{"formula": "short-circuited TiN(111)/HfO2(001)/TiN(111) capacitor with a polar Pca2_1 film and Ti-terminated electrodes", "case": "8 cation planes thick, rock-salt TiN strained to fit the film, abrupt single-domain model, polarization counted from cubic fluorite, with 1/2 F added for each outermost cation at its top interface, polarized away from the top interface", "xc": "TASK on r²SCAN+rVV10 geometries", "remark": "not checked against measurements", "shift of the top interface's electron barrier from the stoichiometric interface's [eV]": 0.18}